Computed values

| crystal | space group | system | method | calculated bandgap [eV] |
|---|---|---|---|---|
| monoclinic CoPdNi2Si4 | No. 6 | biaxial ε∥ = -3%, (001) plane | HSE06 | 0.00 |
| TiW2TaC4 | C2/m | - | PBEsol | 0.00 |
| rhombohedral Ba3NiO4 | No. 167 | - | GAM | 0.62 |
| Hf4Ru3Zn | P4/mmm | at 2 GPa | LDA | 0.00 |
| tetragonal ErTiSi | No. 129 | biaxial ε∥ = +1.6%, (110) plane | HSEsol | 0.00 |
| Cd3Hg2Te5 | Imm2 | - | GW (G0W0@r²SCAN) | 0.79 |
| orthorhombic RbNbS3 | No. 38 | at the lattice parameters of KNbS3 | rev-vdW-DF2 | 0.00 |
| tetragonal AgCuBi2O2Se2 | No. 115 | - | HSE06 | 1.12 |
| W2MoSe6 | P-6m2 | at 0.5 GPa | HSE06+D3 | 1.52 |
| monoclinic RbKAuP | No. 11 | - | LAK | 1.30 |
| tetragonal AgCrTeF2 | No. 123 | spin-parallel state | HSE06 | 0.00 |
| Ga2Se2Te | I41md | -1% biaxial strain in the (100) plane | r²SCAN | 2.02 |